DFT results

bare W(110), reaction HfCl4 → HfCl3* + Cl* at a full inhibitor layer of trimethoxy(propyl)silane (bound by Si(nPr)(OMe)3 → SiC5H13O2* + CH2O* + ½ H2; 2.0 per nm²), 1.48 nm² cell; r2SCAN+rVV10 (remark: the inhibitors move aside, over an unknown barrier); reacting Hf···Cl separation at the transition state: 3.57 Å; reacting Cl···W separation at the transition state: 2.39 Å